Computed values

Task: estimate the LDA result for ordered Ca4Mg2.5Zn0.5 (Cmmm) (at 2 GPa).
Answer: DOS near EF (about ±0.4 eV) 0.788 states/eV per atom

Task: estimate the LAK result for ordered ZrSb0.5P0.5 (P6_3/mmc).
Answer: DOS near EF (about ±0.2 eV) 0.241 states/eV per atom

Task: estimate the AM05 result for TlSe-type In0.5Ga0.5Se (I4/mcm) (remark: doubtful: it includes the strain energy of another functional's geometry).
Answer: ΔEf -0.47 eV atom⁻¹

Q: What does PBEsol give for V5Cr3 (P4/mmm) (-1% uniaxial strain along [110])?
A: The reflectance R at λ = 589 nm is 60.82 %, the real part of the complex refractive index at 589 nm is 4.062, the extinction coefficient k at 589 nm is 3.981, the real part of the complex refractive index at 193 nm is 0.672 and the extinction coefficient k at 193 nm is 2.314.

Q: What does HSE06+D3 give for C10H12N4O5Se (P1)?
A: The volumetric mass density is 1.908 g/cc, the average nearest-neighbour interatomic distance is 1.158 Å, the a-axis lattice constant is 5.241 Å, the b lattice parameter is 7.129 Å, the c-axis lattice parameter is 8.945 Å and the mean distance between the selenium site and the 2 closest atoms is 1.889 Å.

Task: estimate the PBEsol result for AgAu2Sn4 (R-3m) (remark: without LO-TO splitting).
Answer: top zone-centre optical mode 163 cm-1

Q: What does PBEsol give for ordered ScGa2Al0.5In0.5O6 (C2) (+2% uniaxial strain along [100])?
A: The theoretical Eg (direct) is 2.863 eV.

Q: What does r2SCAN give for CsTaCl6 (F-43m)?
A: The average volume per atom is 34.8 Å3/atom.

Task: estimate the r2SCAN+rVV10 result for CrTa4NbC6 (P2/m).
Answer: average volume per atom 10.8 Å3/atom

Task: estimate the r2SCAN result for coesite (SiO2) (C2/c) (-2.4% uniaxial strain along [001]).
Answer: directional harmonic mean hole mass ⟨1/mh*⟩⁻¹ 3.289 m0, strain energy 3.002 meV/atom and uniaxial stress σ (positive in tension) -3.171 GPa

Task: estimate the PBEsol result for ordered In0.2Ga0.8P0.4As0.6 (Imm2) (-3% uniaxial strain along [010], other dimensions held).
Answer: electron effective mass 0.06 m0

Task: estimate the r2SCAN result for Rh2Co3PtAl2 (Pmmm).
Answer: volumetric mass density 10.03 g/cc, average nearest-neighbour interatomic distance 2.591 Å, a-axis lattice constant 3.658 Å, b lattice parameter 3.739 Å, c-axis lattice parameter 7.648 Å and mean distance between the rhodium site and the 12 closest atoms 2.646 Å

Task: estimate the PET-OMat-S (machine-learned potential) result for SnZnSSe (Pmmn).
Answer: lowest ω_opt(Γ) (< 0 if imaginary) -103.3 cm-1

Q: What does PBEsol give for LuFe2O4 (R-3m)?
A: The DOS near EF (about ±0.2 eV) is 0.506 states/eV per atom, the spin polarization near the Fermi level is -91.67 % and the largest on-site spin moment is 3.502 μB.

Q: What does PET-OMat-S (machine-learned potential) give for Ta2W2Ru (I4/mmm)?
A: The average volume per atom is 16.5 Å3/atom.

Q: What does r2SCAN give for KHgCl3 (Pm-3m)?
A: The ΔEf is -1.33 eV atom⁻¹.
Experimentally, KHgCl3 (phase not stated) has a formation enthalpy of -671.1 kJ/mol.

Task: estimate the PBEsol result for Fe2Au6Cu (C2/m).
Answer: magnetic moment 0.72 μ_B/atom

Task: estimate the r2SCAN result for BiGaO2S (P4mm).
Answer: lowest ω_opt(Γ) (< 0 if imaginary) 110.0 cm-1

Task: estimate the LDA result for Ge5CdSe4Te2 (Pmm2) (remark: doubtful: it includes the strain energy of another functional's geometry).
Answer: ΔEf -0.01 eV atom⁻¹

Task: estimate the HSE06 result for ZrCrIr6 (P4/mmm).
Answer: magnetic moment 0.22 μ_B/atom

Q: What does r2SCAN+D3(BJ) give for AlVSe4 (P2/m)?
A: The DOS near EF (about ±0.2 eV) is 0.434 states/eV per atom, the spin polarization near the Fermi level is 41.05 % and the largest on-site spin moment is 0.937 μB.

Task: estimate the MGGAC result for Rb2PdH6 (Fm-3m) (+1% biaxial strain in the (001) plane, other dimensions held) (remark: doubtful).
Answer: directional harmonic mean hole mass ⟨1/mh*⟩⁻¹ 4.661 m0

Q: What does PBEsol give for BaCaTi2O6 (Amm2) (-3% biaxial strain in the (010) plane)?
A: The directional harmonic mean hole mass ⟨1/mh*⟩⁻¹ is 1.185 m0, the strain energy is 24.68 meV/atom and the mean in-plane stress (negative in compression) is -11.33 GPa.

Task: estimate the PBEsol result for ordered In0.5Al0.5Se (R-3m).
Answer: average volume per atom 22.8 Å3/atom